Computed values

Crystal, Symmetry, System, Theory, Remark, net magnetic moment μ [Bohr magnetons per atom]
KV2Br5Cl, No. 8, -, DFT (PBEsol), -, 0.56
monoclinic VTe2, No. 12, "2D sheet, 1 layer", r2SCAN+D3(BJ), -, 0.43
Ti3Sn, -, "(110) film, about 10 Å thick, with In for the outermost Sn", DFT-LDA, -, 0.07
barium manganese ruthenium phosphide (BaMnRuP2), No. 119, "(100) surface, 5.8 Å film", DFT (PBEsol), -, 0.49
Co4Ni5, I4/mmm, -, r2SCAN+SOC, -, 1.20
Zr-Fe-Rh compound Zr3Fe2Rh, -, "film with its surfaces parallel to the (110) planes, about 9 Å thick ({110} on the underlying cubic axes), with Co for the outermost Fe", HSE06 hybrid DFT, -, 0.17
Co-Pt-Ni compound Co3PtNi2, No. 156, "(11-20) surface, 6.4 Å film", r2SCAN meta-GGA, -, 1.31
thallium cadmium chromium chloride (TlCdCrCl6), No. 149, "(11-20) surface, 9.7 Å film", HSE12, -, 0.33
titanium manganese gallium carbide (TiMnGaC), No. 186, -, HSE06 hybrid DFT, -, 0.63
cesium manganese indium chloride (CsMnInCl6), No. 149, "(11-20) surface, 13.1 Å film", DFT (PBEsol), -, 0.56
MoInO4, Cmmm, "(010) surface, 10.2 Å film", GAM, -, 0.17
V-Cr-Fe compound VCrFe5, No. 107, -, r2SCAN meta-GGA, doubtful, 1.45
cobalt aluminum silicide (Co2AlSi), No. 225, "(110) surface, 5.9 Å film", HSE06 hybrid DFT, -, 0.45
CoNiGe, Pmc21, "(100) surface, 9.4 Å film", DFT-LDA, -, 0.20
lithium titanium telluride (LiTiTe2), No. 164, -, DFT-LDA, -, 0.15
zirconium vanadium sulfide (Zr3VS8), No. 166, -, v2-sregTM, -, 0.08
Mn-Fe compound MnFe4, No. 166, "(0001) surface, 12.1 Å film", optPBE-vdW, -, 1.89
Ti-Fe-Pt compound TiFePt2, -, "film with its surfaces parallel to the (100) planes, about 8 Å thick ({110} on the underlying tetragonal axes), with Mn for the outermost Fe", DFT-LDA, doubtful, 0.71
Hf-Cr-Ru-Al compound HfCrRuAl, No. 216, "(110) surface, 15.4 Å film", DFT (PBEsol), -, 0.76
Ti-W-Mn compound Ti5WMn4, No. 123, "(110) surface, 4.2 Å film", r2SCAN meta-GGA, doubtful, 0.46
WCoPt2, I4/mmm, "(100) surface, 7.5 Å film", DFT-LDA, -, 0.26
Mn-Fe-Pd-Ni compound MnFePdNi, No. 156, "(11-20) surface, 3.8 Å film", DFT (PBEsol), -, 1.85
Co2Ag3Al3, Cm, -, HSE03, -, 0.39
Fe-Pd-Pt compound FePdPt3, No. 2, -, DFT (PBEsol), -, 0.85
CoCu2Al2, I4/mmm, -, OFR2, -, 0.31
Pt-Ni compound Pt5Ni4, No. 12, "(001) surface, 7.6 Å film", r2SCAN meta-GGA, -, 0.60
Pt8Pd, -, "(110) film, about 12 Å thick ({100} on the underlying cubic axes), with Ni for the outermost Pt", r2SCAN meta-GGA, -, 0.57
Mn-Pt-Ni compound Mn3Pt2Ni5, No. 47, "(110) surface, 8.4 Å film", HSE06 hybrid DFT, -, 1.73
SrCoSeO6 (11-20), No. 149, 9.7 Å film, DFT (PBEsol), -, 0.11
MnCoPt6Pd2Ni2, No. 6, -, DFT (PBEsol), -, 0.77
Cr4GeC2As (11-20), No. 187, 5.9 Å film, r2SCAN meta-GGA, -, 0.79
W-Rh compound WRh, -, "film with its surfaces parallel to the (110) planes, about 8 Å thick ({100} on the underlying cubic axes), with Co for the outermost Rh", r2SCAN meta-GGA, -, 0.31